Computed values

Compound & System & Theory & Remark & Activation barrier (from the adsorbed state) [eV] & Transition-state energy (relative to the separated reactants) [eV] & Reverse barrier [eV] \\
\hline
clean copper (110) surface & reaction ZnEt2 → ZnEt* + Et* (dissociative adsorption), 1.08 nm² cell & rev-vdW-DF2//r2SCAN+rVV10 & r2SCAN+rVV10 missed its lab check on barriers & 0.13 & -1.25 & 0.32 \\